Simulation summary

Within DFT-PBEsol, ordered In0.8Al0.2N [Imm2, orthorhombic] (+2.4% strain applied along the [010] axis) (remark: doubtful: the gap is so narrow that the bands may be crossed or inverted) is found to have a calculated band gap E_g of 0.0 eV.
intermetallic TiHg [Pmma, orthorhombic] was studied in DFT-r2SCAN, where its density of states N(E) averaged over approximately E_F ± 0.2 eV equals 0.494 states/eV per atom, its average Fermi velocity equals 4.056 10⁵ m/s, its spin polarization near E_F equals 20.04 % and its maximum spin magnetic moment on a single atom equals 1.230 Bohr magnetons.
NbTi3CN3 [Pmm2, orthorhombic] (at the lattice parameters of Ti3VCN3) was studied in DFT-r2SCAN, where its electron-phonon coupling constant λ equals 0.678 and its electronic mean free path ℓ at 300 K equals 4.399 nm.
Within MACE-MPA-0 (machine-learned potential), AlTa4C2As [P-6m2, hexagonal] is found to have a C44 of 122.2 GPa, a polycrystalline Poisson's ratio ν (Hill average) of 0.281, a polycrystalline longitudinal elastic wave velocity v_l of 5.465 km/s, a transverse acoustic velocity v_T in polycrystalline form of 3.016 km/s and a Debye temperature (elastic) of 412.4 K.
rubidium lithium cadmium oxide (RbLiCdO2) [P3m1, trigonal] was studied in r2SCAN+D4, where its conduction-band effective mass equals 0.31 mₑ.
Within GW (G0W0@HSE06), AlAsO4 [Cmcm] (on the lattice of AlPO4) is found to have a calculated minimum direct band gap of 6.975 eV.
Within SCAN, NaKSeS [P3m1] is found to have a mean atomic volume of 29 Å3/atom.
lutetium tantalate [I4_1/a, tetragonal] (at the lattice parameters of LuVO4) was studied in DFT-r2SCAN, where its calculated minimum direct band gap equals 5.066 eV.